[GGA-PBEsol] knock-on displacement of Zn in GaP at a strain of −2.5%: Frenkel pair energy = 4.02 eV
[r2SCAN+rVV10] ordered PbTe₀.₅Se₀.₅ in R3̄m, rhombohedral: calculated density = 8.20 g/cm3, ΔE vs. competing phases = 8 meV per atom, cohesive energy (E_coh) = 3.42 eV/atom
[r²SCAN] LiRh6As4 in P-6m2: ΔHf = -0.6 eV/atom
[PBEsol, harmonic] Na2CaCl4 in Pbam: lowest non-acoustic phonon frequency at Γ using the PBEsol functional (negative values denote imaginary modes) = 42 1/cm, GGA-PBEsol frequency of the top Gamma-point phonon excluding the LO shift = 279 1/cm, PBEsol-calculated frequency of the lowest-lying cell-doubling phonon (negative for an unstable mode) = 28 1/cm, PBEsol frequency of the most unstable phonon mode (negative, or 0 if no mode is unstable) = 0 1/cm, highest phonon frequency calculated with PBEsol = 295 1/cm, ⟨ωph⟩ from PBEsol = 143 1/cm